DFT results

Formula; Symmetry; Case; Method; Remark; Defect formation energy [eV]
PtSrPoO6; P312; neutral Ar at an interstitial site (Ar_i), relative to the pure elements, supercell of 27 atoms; SCAN; doubtful: it includes the strain energy of another functional's geometry; 2.5
Cu2RhMg3; P-3m1; neutral Mg on the Cu site (Mg_Cu), relative to the pure elements, supercell of 36 atoms; r2SCAN; -; 0.3
Ga3InP3Sb; Pmm2; neutral missing In atom (V_In), relative to the pure elements, supercell of 32 atoms; PET-OMAD-S (machine-learned potential); -; 1.2
Ni4PtFe3; Pmmm; neutral missing Fe atom (V_Fe) (site 3 of 3), relative to the pure elements, supercell of 32 atoms; PET-OMat-S (machine-learned potential); -; 1.6
MoWTi2S8; Pmm2; neutral Mo on the Ti site (Mo_Ti) (site 1 of 2), relative to the pure elements, supercell of 24 atoms; optB88-vdW; doubtful: it includes the strain energy of another functional's geometry; 0.8
Zn2PdPt5; Pbam; neutral Zn on the Pt site (Zn_Pt) (site 3 of 3), relative to the pure elements, supercell of 32 atoms; PBEsol; -; -0.7
ZnMg3O4; P-43m; neutral Zn on the Mg site (Zn_Mg), relative to the pure elements, supercell of 32 atoms; PBEsol+D3(BJ); doubtful: it includes the strain energy of another functional's geometry; 2.4
In2YCsBr6; R3; neutral In interstitial (In_i), relative to the pure elements, supercell of 30 atoms; r2SCAN; -; 1.8
SiO2; P1; neutral Fe at an interstitial site (Fe_i), 48-atom supercell, O-rich conditions; r2SCAN; -; 4.4
Pd3Zr; Pm-3m; neutral Pd on the Zr site (Pd_Zr), 32-atom supercell, Pd-rich conditions; PBEsol; -; -1.1
Sn2CdPb3Te6; Pm; neutral missing Sn atom (V_Sn) (site 1 of 2), relative to the pure elements, supercell of 24 atoms; PET-MAD-S 1.6 (machine-learned potential); -; 0.6
Bi2Sb2STe5; -; neutral Sb on the Te site (Sb_Te) (site 1 of 5) in a sheet, relative to the pure elements, supercell of 20 atoms; MACE-MPA-0 (machine-learned potential); -; 0.7